Simulation summary

Compound & Space group & Theory & Result \\
\hline
Cd4AsTe2I & I-42m & r2SCAN+rVV10 & mean Bader effective charge Q$_{B}$ of Cd 0.61 e; mean Bader effective charge Q$_{B}$ of As -0.72 e; mean Bader effective charge Q$_{B}$ of Te -0.61 e; mean Bader effective charge Q$_{B}$ of I -0.49 e \\
K$_{3}$Ag$_{2}$CrF$_{9}$ & P$\bar{3}$m1 & r2SCAN+U & mean Bader effective charge Q$_{B}$ of K 0.91 e; mean Bader effective charge Q$_{B}$ of Ag 1.04 e; mean Bader effective charge Q$_{B}$ of Cr 2.03 e; mean Bader effective charge Q$_{B}$ of F -0.76 e \\
La2SnSe4 & C2/m & r2SCAN+rVV10 & mean Bader effective charge Q$_{B}$ of La 1.84 e; mean Bader effective charge Q$_{B}$ of Sn 0.98 e; mean Bader effective charge Q$_{B}$ of Se -1.17 e \\
AuSn5 & Cmmm & DFT-r2SCAN & mean Bader effective charge Q$_{B}$ of Au -0.77 e; mean Bader effective charge Q$_{B}$ of Sn 0.15 e \\
ScZn2Ge2 & Cmcm & DFT-r2SCAN & mean Bader effective charge Q$_{B}$ of Sc 1.49 e; mean Bader effective charge Q$_{B}$ of Zn -0.02 e; mean Bader effective charge Q$_{B}$ of Ge -0.72 e \\
BaAu$_{5}$Sn$_{2}$ & Immm & DFT-r2SCAN & mean Bader effective charge Q$_{B}$ of Ba 1.38 e; mean Bader effective charge Q$_{B}$ of Au -0.53 e; mean Bader effective charge Q$_{B}$ of Sn 0.62 e \\
Rb3LaDy2Te6 & C2/m & r2SCAN+rVV10 & mean Bader effective charge Q$_{B}$ of Rb 0.78 e; mean Bader effective charge Q$_{B}$ of La 1.76 e; mean Bader effective charge Q$_{B}$ of Dy 1.80 e; mean Bader effective charge Q$_{B}$ of Te -1.28 e \\
Sr$_{2}$Rh$_{3}$Sb & P6$_{3}$/mmc & DFT-r2SCAN & mean Bader effective charge Q$_{B}$ of Sr 1.27 e; mean Bader effective charge Q$_{B}$ of Rh -0.81 e; mean Bader effective charge Q$_{B}$ of Sb -0.11 e \\
BaCu$_{2}$Au$_{9}$ & I4$_{1}$/amd & DFT-r2SCAN & mean Bader effective charge Q$_{B}$ of Ba 1.43 e; mean Bader effective charge Q$_{B}$ of Cu 0.37 e; mean Bader effective charge Q$_{B}$ of Au -0.24 e \\
Ba$_{2}$IrPt$_{3}$Sb$_{4}$ & P$\bar{4}$m2 & DFT-r2SCAN & mean Bader effective charge Q$_{B}$ of Ba 1.31 e; mean Bader effective charge Q$_{B}$ of Ir -0.87 e; mean Bader effective charge Q$_{B}$ of Pt -1.02 e; mean Bader effective charge Q$_{B}$ of Sb 0.32 e \\
Ba$_{2}$Cu$_{3}$Al$_{5}$ & Ibam & DFT-r2SCAN & mean Bader effective charge Q$_{B}$ of Ba 1.18 e; mean Bader effective charge Q$_{B}$ of Cu -1.37 e; mean Bader effective charge Q$_{B}$ of Al 0.35 e \\
Sc$_{6}$MnGa$_{5}$ & Immm & DFT-r2SCAN & mean Bader effective charge Q$_{B}$ of Sc 1.38 e; mean Bader effective charge Q$_{B}$ of Mn -0.81 e; mean Bader effective charge Q$_{B}$ of Ga -1.49 e \\